formula & symmetry & system & method & remark & result \\
\hline
Au4In7Bi & Amm2 & +1.6% biaxial strain in the (100) plane & RPBE & - & volume 27 Å³/atom \\
NaF$_{2}$ & - & two-dimensional crystal & DFT (LDA) & doubtful & work function 6.8 eV \\
Ga4AlSb5 & Imm2 & - & optB88-vdW & doubtful: it includes the strain energy of another functional's geometry & formation energy -0.2 eV/atom \\
ScY$_{2}$LaO$_{6}$ & R3 & +2% uniaxial strain along [11-20] & DFT (LDA) & - & volume 14 Å³/atom \\
NiCoSi$_{4}$ & P4/nmm & +5.4% shear strain between [001] and [100] & DFT (PBEsol) & - & density of states within about 0.4 eV of the Fermi level 0.207 states/eV per atom; energy relative to the unstrained cell 12.43 meV/atom; shear stress 5.668 GPa \\
ordered Sn$_{0.25}$Ge$_{0.125}$Si$_{0.625}$ & Cmm2 & - & GFN1-xTB (tight binding) & - & lowest optical phonon at the zone centre (negative if imaginary) 50.66 cm⁻¹ \\
SnSi$_{2}$O$_{6}$ & C2 & +1.8% shear strain between [001] and [010] & PBE0@PBE & - & theoretical smallest direct gap 6.210 eV \\
ordered In$_{0.5}$Ga$_{0.5}$S & - & two-dimensional crystal, on the lattice of InGaSe2 & HSE06@PBE & - & theoretical smallest direct gap 1.962 eV \\